(101) surface of α-cristobalite SiO2 with 4.9 Q³ silanols/nm², band of the bend of OH bonded to Si (mixed with the Si-O stretch of OH bonded to Si; motion of the slab's own bonds; the higher in wavenumber of 2 such; one mode per cell) at the reacting site before the step O-MoOCl3* + H2O → O-MoOCl2(OH)* + HCl (earlier: MoOCl4 binds at O-H and loses Cl as HCl), in-plane cell area of 1.6 nm²; r2SCAN+rVV10; share of the named motion in the band: 40 %
hydroxylated α-Al2O3(0001) surface with 15.3 bridging OH groups per nm², band of the Al-O stretch of OH bonded to two Al and Ru (one mode per cell) at the reacting site after the step Ru(chd)(CO)3 → Ru(chd)(CO)2* + CO (chd = 1,3-cyclohexadiene), in-plane cell area of 1.4 nm²; r2SCAN+rVV10 (remark: the product may have lower forms; less sure, as it couples to atoms that were held); share of the named motion in the band: 52 %
bare molybdenum (110) substrate, band of the up-and-down vibration of H bonded to three Mo (mixed with the in-plane vibration of H bonded to three Mo; one mode per cell) at the reacting site after the step H2O → OH* + H* (H2O dissociates at a bond to H), in-plane cell area of 1.1 nm²; r2SCAN+rVV10 (remark: the product may have lower forms); share of the named motion in the band: 56 %
a-HfO2 (6.7 OH/nm²), band of the rock of CH3 bonded to Si (mixed with the antisymmetric Si-C stretch of CH3 bonded to Si; bend of OH bonded to two Hf; the 2nd highest in wavenumber of 3 such; 2 modes per cell) at the reacting site after the step O-H* + SiMe3(NMe2) → O-SiMe3* + HNMe2, in-plane cell area of 1.2 nm²; r2SCAN+rVV10 (remark: one small patch, and a learned potential made the glass; the product may have lower forms); share of the named motion in the band: 55 %
(2×2)-O/Ru(0001), 0.25 ML in hcp hollow sites, band of the rock of CH3 bonded to C (mixed with the twist of CH2 bonded to C and Zn; the highest in wavenumber of 4 such; one mode per cell) at the reacting site after the step ZnEt2 → ZnEt* + Et*, in-plane cell area of 1.0 nm²; r2SCAN+rVV10 (remark: the product may have lower forms); share of the named motion in the band: 46 %
bare rhodium (111) substrate, band of the bend of CH bonded to two C and Rh (mixed with the in-plane vibration of H bonded to three Rh; the 6th highest in wavenumber of 6 such; 5 modes per cell) at the reacting site before the step C5H5* + H* → CpH (earlier: CpH dissociates at a bond to H), in-plane cell area of 1.0 nm²; r2SCAN+rVV10; share of the named motion in the band: 71 %
(0001) surface of β-Si3N4 bearing 6.0 NH2 and 6.0 NH per square nanometer, band of the skeletal bend at Si bonded to C, N and two O (mixed with the Si-C stretch of C bonded to two C and Si; the highest in wavenumber of 3 such; one mode per cell) at the reacting site after the step N-H* + SiPh(OMe)3 → N-SiPh(OMe)2* + MeOH, in-plane cell area of 1.5 nm²; r2SCAN+rVV10 (remark: the product may have lower forms); share of the named motion in the band: 20 %
Si(110) slab with H atoms on the remaining surface sites, band of the rock of CH3 bonded to Ga (mixed with the bend of SiH bonded to three Si; the 3rd highest in wavenumber of 3 such; one mode per cell) at the reacting site after the step Ga(CH3)3(g) → Ga(CH3)2* + CH3* (at two bonded surface atoms (bare Si and bare Si)), in-plane cell area of 1.3 nm²; r2SCAN+rVV10 (remark: the product may have lower forms); share of the named motion in the band: 55 %